Calculated properties

Formula; Case; Functional; Remark; Result
thermal ALD process for Mo2N with a Mo(C6H6)2 dose, then a (CH3)2NNH2 dose, on Mo/N-terminated β-Mo2N(001); doses: 10 Pa for 2 s then 100 Pa for 10 s, with 5 s purges; a mean-field microkinetic model on r2SCAN+rVV10//rev-vdW-DF2 (worse than guessing on published processes); "this model missed its lab check; the model lacks some of a nitride's states, so a lack of growth may be false; the model has no sink for the precursor's carbon, so any that stays limits growth; saturation is unsure, as dense layers rebuild the surface; no growth of Mo2N, with solid C favoured; that may be false, as this functional puts deposition too far uphill"; "net number of Mo atoms deposited per unit area per cycle at 100 °C 0.00 atoms/nm²; net number of N atoms deposited per unit area per cycle at 100 °C 0.00 atoms/nm²; net number of Mo atoms deposited per unit area per cycle at 200 °C 0.00 atoms/nm²; net number of N atoms deposited per unit area per cycle at 200 °C 0.00 atoms/nm²; net number of Mo atoms deposited per unit area per cycle at 300 °C 0.00 atoms/nm²; net number of N atoms deposited per unit area per cycle at 300 °C 0.0090 atoms/nm²"
thermal atomic layer deposition of MoSi2 from MoCl5 followed by SiCl4 and then H2 on the Mo/Si-terminated (110) surface of tetragonal MoSi2; doses: 10 Pa for 2 s then 100 Pa for 10 s then 100 Pa for 10 s, with 5 s purges; a mean-field microkinetic model on optB88-vdW//rev-vdW-DF2 (worse than guessing on published processes); "this model missed its lab check; self-limited growth, off the film's composition"; "net number of Mo atoms deposited per unit area per cycle at 300 °C 0.23 atoms/nm²; net number of Si atoms deposited per unit area per cycle at 300 °C 0.00 atoms/nm²; net number of Mo atoms deposited per unit area per cycle at 400 °C 0.17 atoms/nm²; net number of Si atoms deposited per unit area per cycle at 400 °C 0.00 atoms/nm²"
thermal ALD of Mo5Si3 on Si-terminated Mo5Si3(110) from Mo((CH3)3CN)2(N(CH3)2)2, then Si2Cl6, then H2; doses: 10 Pa for 2 s then 100 Pa for 10 s then 100 Pa for 10 s, with 5 s purges; a mean-field microkinetic model on optB88-vdW//rev-vdW-DF2 (worse than guessing on published processes); "this model missed its lab check; growth from the precursor alone may be false; the model has no sink for the precursor's carbon, so any that stays limits growth; saturation is unsure, as dense layers rebuild the surface; no growth of Mo5Si3, with solid Si3N4 favoured; that may be false, as this functional puts deposition too far uphill"; "net number of Mo atoms deposited per unit area per cycle at 300 °C 0.00 atoms/nm²; net number of Si atoms deposited per unit area per cycle at 300 °C 0.00 atoms/nm²; net number of Mo atoms deposited per unit area per cycle at 400 °C 0.00 atoms/nm²; net number of Si atoms deposited per unit area per cycle at 400 °C 0.00 atoms/nm²"
thermal Mo ALD on Mo(111) with molybdocene dihydride pulsed first and CH3OH second; doses: 10 Pa for 2 s then 100 Pa for 10 s, with 5 s purges; a mean-field microkinetic model on RPBE//rev-vdW-DF2 (worse than guessing on published processes); "this model missed its lab check; the precursor already loosens a ligand as it lands; the model has no sink for the precursor's carbon, so any that stays limits growth; no growth of Mo, with solid C favoured; that may be false, as this functional puts deposition too far uphill"; "net number of Mo atoms deposited per unit area per cycle at 100 °C 0.0066 atoms/nm²; net number of Mo atoms deposited per unit area per cycle at 200 °C 0.00 atoms/nm²; net number of Mo atoms deposited per unit area per cycle at 300 °C 0.00 atoms/nm²; net number of Mo atoms deposited per unit area per cycle at 400 °C 0.00 atoms/nm²"